Simulation summary

ordered In₀.₂₅Ga₀.₂₅Al₀.₅Sb (Cm) by r²SCAN → average distance from the Sb site to its 4 nearest neighbors 2.712 Å
In₂AlGaN₃Sb (Cm) by r²SCAN → average distance from the Sb site to its 4 nearest neighbors 2.737 Å
InGa₂SbAs₂ (Cm) by r²SCAN → average distance from the Sb site to its 4 nearest neighbors 2.680 Å
In₂AlP₂Sb (Cm) by r²SCAN → average distance from the Sb site to its 4 nearest neighbors 2.750 Å
MgGeSb₂O₈ (C2/m) by r²SCAN → average distance from the Sb site to its 4 nearest neighbors 1.889 Å
Sb₃GaS₄Te₂ (Cm) by r²SCAN → average distance from the Sb site to its 4 nearest neighbors 2.855 Å
ordered InSb₀.₇₅P₀.₂₅ (Cm) by r²SCAN → average distance from the Sb site to its 4 nearest neighbors 2.816 Å
AuSbO4 (C2/c) by r²SCAN → average distance from the Sb site to its 4 nearest neighbors 1.973 Å
In₃AlN₃Sb (Cm) by r²SCAN → average distance from the Sb site to its 4 nearest neighbors 2.639 Å
InGaNSb (Pm) by PBEsol → average distance from the Sb site to its 4 nearest neighbors 3.049 Å
InAl₃N₃Sb (Pm) by r²SCAN → average distance from the Sb site to its 4 nearest neighbors 2.731 Å
ordered In₀.₂₅Al₀.₇₅Sb₀.₅As₀.₅ (Cm) by r²SCAN → average distance from the Sb site to its 4 nearest neighbors 2.672 Å